HSE06 run on Mg2Pb2TeSSe2 in P-1 finished: average distance from Te to its 6 nearest neighbors = 3.004 Å
r²SCAN run on CaPb2SnTeS3 in Pm, #6 finished: average distance from Te to its 6 nearest neighbors = 3.148 Å, average distance from S to its 6 nearest neighbors = 3.002 Å
PBEsol run on In3Bi3TeSe5 in Cm, #8 finished: average distance from Te to its 6 nearest neighbors = 3.165 Å, average distance from Se to its 6 nearest neighbors = 3.078 Å
r²SCAN run on Na2LaSbTe2S2 in P2/m finished: average distance from Te to its 6 nearest neighbors = 3.086 Å, average distance from S to its 6 nearest neighbors = 3.101 Å
PBEsol run on Pb2Sn4TeSSe4 in Cmmm finished: average distance from Te to its 6 nearest neighbors = 3.060 Å
HSE06 run on Ca2MgTe2S in Immm, #71 finished: average distance from Te to its 6 nearest neighbors = 3.084 Å
r²SCAN run on In8TeSeS2 in Cm, #8 finished: average distance from Te to its 6 nearest neighbors = 3.079 Å, average distance from Se to its 6 nearest neighbors = 3.012 Å
PBEsol run on In3Bi3Te5Se in Cm finished: average distance from Te to its 6 nearest neighbors = 3.212 Å, average distance from Se to its 6 nearest neighbors = 3.119 Å
r²SCAN run on SnPb5S3TeSe2 in Cm finished: average distance from Te to its 6 nearest neighbors = 3.185 Å, average distance from Se to its 6 nearest neighbors = 3.074 Å
PBEsol run on Pb4Sn2S2Te3Se in Cm, #8 finished: average distance from Te to its 6 nearest neighbors = 3.180 Å, average distance from Se to its 6 nearest neighbors = 3.046 Å
HSE06 run on Pb10TeSSe8 in P-1, #2 finished: average distance from Te to its 6 nearest neighbors = 3.185 Å
r²SCAN run on CaPbSn2TeS3 in C2/m, #12 finished: average distance from Te to its 6 nearest neighbors = 3.014 Å, average distance from S to its 6 nearest neighbors = 3.014 Å